DFT results

1. tetragonal TaIr3In2 [P4/mmm]: DFT-r2SCAN states at Fermi level with spin-orbit coupling 0.54 per eV per atom
2. orthorhombic BaAg5In7 [Imm2]: DFT-r2SCAN resistivity times mean free path along worst axis 21.4 ×10⁻¹⁶ Ω m²
3. monoclinic Zr3Ti2TaN6 [C2/m]: DFT-r2SCAN mean Bader charge (Zr) 1.94 e, mean Bader charge (Ti) 1.80 e, mean Bader charge (Ta) 2.11 e, mean Bader charge (N) -1.92 e
4. orthorhombic CoSnS [Pmn21]: DFT-r2SCAN elastic constant (C44) 104 GPa, elastic constant (C55) 66.3 GPa, elastic constant (C66) 86.5 GPa
5. triclinic LiNpSn2Cl8 [P-1]: r²SCAN+U volume 29.2 Å³/atom
6. orthorhombic La3MoC3 [Cmcm]: DFT-r2SCAN states at the Fermi level per eV per atom of its element (La 5d) 0.39, states at the Fermi level per eV per atom of its element (La 4f) 0.034, states at the Fermi level per eV per atom of its element (Mo 4d) 0.29, states at the Fermi level per eV per atom of its element (C 2p) 0.081
7. Sr2PdSi2 [C2/m]: DFT-r2SCAN bulk modulus 54 GPa
8. orthorhombic C8H18BrLiN2O4 [Fdd2]: r²SCAN+rVV10 shifted to the HSE06 gap refractive index at long wavelengths 1.57, electronic permittivity 2.47, refractive index at 589 nm 1.59, birefringence at long wavelengths 0.028, birefringence at 589 nm 0.029, Abbe number 50